According to r²SCAN+rVV10 with HSE06 band edges, the orthorhombic SrCaSn(001)/hexagonal CdSe(0001)B interface, lattice match 2 has a ΔE_v (film relative to the substrate) of 1.80 eV and a ΔE_c (film relative to the substrate) of 0.966 eV.